Computed values

| compound | system | functional | remark | result |
|---|---|---|---|---|
| (0001) surface of β-Si3N4 with 6.0 OH and 6.0 NH groups per square nanometre | reaction O-H* + MoO2(acac)2 → O-MoO(OH)(acac)2* (MoO2(acac)2 = bis(acetylacetonato)dioxomolybdenum), simulation cell cross-section 1.50 nm² | r2SCAN+rVV10 | not checked against measurements; the slab has a lower form | reaction energy to the adsorbed products, relative to the separated reactants -0.74 eV |
| surface reaction CH2C_ads → CH2_ads + C_ads over Mo(321) | - | rev-vdW-DF2 | not checked against measurements | reaction energy for separately adsorbed reactants and products 0.25 eV |
| bare Si0.5Ge0.5(100) slab whose surface dimers are buckled with p(2×2) periodicity | reaction GeCl4 → GeCl3* + Cl*, simulation cell cross-section 1.22 nm² | rev-vdW-DF2//r2SCAN+rVV10 | not checked against measurements; one random arrangement of the alloy | energy change from isolated reactants to adsorbed products, surface annealed -2.88 eV |
| reaction Ti(HN(CH3)2)Cp(NH)* → TiCp(NH)* + HN(CH3)2* on N/Ti-terminated TiN(100) | - | r2SCAN+rVV10//rev-vdW-DF2 | this method puts whole depositions too far uphill | reaction energy for separately adsorbed reactants and products -0.31 eV |
| loss of one H atom from adsorbed AlH(CH3)F to the Al/Ir-terminated IrAl(110) surface, leaving Al(CH3)F* and H* | - | r2SCAN+rVV10//rev-vdW-DF2 | this method puts whole depositions too far uphill; a bond is so stretched that an adsorbate may be little more than its pieces | reaction energy for separately adsorbed reactants and products 0.11 eV |
| reaction of adsorbed AlH3F with adsorbed TiF3 to give adsorbed TiHF3 and adsorbed AlH2F on Al-terminated γ-TiAl(110) | - | RPBE//rev-vdW-DF2 | this method puts whole depositions too far uphill; a bond is so stretched that an adsorbate may be little more than its pieces; may include the slab's own magnetism | reaction energy for separately adsorbed reactants and products -0.27 eV |
| surface reaction SiBr2Cl2_ads → SiBr2Cl_ads + Cl_ads on tetragonal MoSi2(110) terminated by both Mo and Si atoms | - | rev-vdW-DF2 | not checked against measurements | reaction energy for separately adsorbed reactants and products -0.57 eV |
| hydroxylated monoclinic-phase HfO2 (-111), OH site density 2.3 per nm² terminal plus 2.3 per nm² bridging | reaction O-H* + O-HfBr3* → (O)2HfBr2* + HBr (later ligand exchange; following O-H* + HfBr4 → O-HfBr3* + HBr; the grafted Hf is bonded to two O and one OH of the surface), periodic surface cell, 1.31 nm² | HSE06-D3(BJ)//r2SCAN+rVV10 | not checked against measurements | E_rxn to the isolated products, best site sampled 1.99 eV |